## ordered Sc1.5In0.5N in P6_3/mmc
HSE06 hybrid DFT results
formation energy: -1.6 eV per atom

## MgPtAs(110) in F-43m, 10.7 Å thick layer
HSE06 hybrid DFT results
remark: doubtful: it includes the strain energy of another functional's geometry
surface energy σ: 0.9 J m⁻²

## ZnMn3O7 in R-3, neutral Mn interstitial, 44-atom cell
HSE06 hybrid DFT results
remark: not the ground state
calculated maximum gap around the Fermi energy: 2.195 eV
calculated E_gap (HOMO-LUMO): 0.089 eV
net spin magnetic moment per cell: 43 μB
maximum local spin moment: 4.307 μB

## Rb6HgS4 in P63mc, Al substituting for Hg, 1 in 4
vdW-DF-C09 results
remark: doubtful: the moment doesn't fit the electron count, so bands are partly filled on this k-mesh
net spin magnetic moment per cell: 0.556 μB
maximum local spin moment: 0.072 μB

## NbPt5Pd2 in I4/mmm, neutral Pt monovacancy (V_{Pt}) (next to 4 Nb and 8 Pt), 32-atom supercell, referenced to the pure elements
r²SCAN+SOC results
remark: doubtful: it includes the strain energy of another functional's geometry
defect formation energy: 1.2 eV

## Pt5Ag in Cmmm
EAM (force field) results
lowest q = 0 optical phonon frequency ν_opt (minus sign if imaginary): 88.97 cm^-1

## Hf2PtSe4Te2, isolated sheet
HSE06 hybrid DFT results
calculated maximum gap around the Fermi energy: 0.721 eV
calculated E_gap (HOMO-LUMO): 0.721 eV

## HfPd8Al2 in Immm, (001) surface, 18.2 Å film
SOGGA results
vacuum work function: 4.8 eV

## Pd6AlSn2 in P-62m
r2SCAN meta-GGA results
density of states N(E) averaged over approximately E_F ± 0.4 eV: 0.309 states/eV per atom

## Mo3VSe6Te2 in Cm, W atom occupying a Mo lattice site (W_{Mo}) (next to 6 Se), 1 in every 6 substituted
optB88-vdW results
density of states N(E) averaged over approximately E_F ± 0.4 eV: 0.503 states/eV per atom

## Ni6SnTeSe(100) in I4mm, 7.4 Å thick layer
HSEsol results
calculated VBM–CBM gap: 0.0 eV

## CaMn2Bi2 in P2_1/m
DFT (PBEsol) results
remark: not the ground state
smallest interatomic separation: 2.687 Å